At the DFT-PBEsol level, the hexagonal close-packed aluminum (10-10) surface (4.9 Å film) shows an electronic density of states near the Fermi level (within about 0.4 eV) of 0.486 states/eV per atom.
According to rSCAN, Si-site As in ordered TiSi0.5Ge0.5 (space group C2/m) (25% As) has an electronic density of states near the Fermi level (within about 0.4 eV) of 0.528 states/eV per atom.
At the WC level, C1 Cr2 N1 Nb2 (space group P4mm) shows an electronic density of states near the Fermi level (within about 0.4 eV) of 0.447 states/eV per atom.
At the DFT (r2SCAN) level, YCoGa5 (space group P4/mmm) shows an electronic density of states near the Fermi level (within about 0.4 eV) of 0.308 states/eV per atom.
According to DFT-PBE, ordered Ta0.5Nb0.5N (space group P-6m2) has an electronic density of states near the Fermi level (within about 0.4 eV) of 0.092 states/eV per atom.
At the DFT (LDA) level, neutral Al on the Ta site in Al1 C1 Hf1 Ta1 (space group P-3m1) (32-atom cell) shows an electronic density of states near the Fermi level (within about 0.4 eV) of 0.345 states/eV per atom.
At the GFN1-xTB (tight binding) level, Se-site P (site 2 of 3) in Mo3 Re1 S5 Se3 (space group Pm) (1 in 6) (remark: doubtful: it relaxed to a cell whose proportions differ from the given one's by over 8%) shows an electronic density of states near the Fermi level (within about 0.4 eV) of 0.214 states/eV per atom.
According to DFT-PBEsol, Pd-site Au in Cu3 Pd1 (space group P4/mmm) (under -2% of biaxial strain in the (001) plane, 12.5% Au) has an electronic density of states near the Fermi level (within about 0.4 eV) of 0.315 states/eV per atom.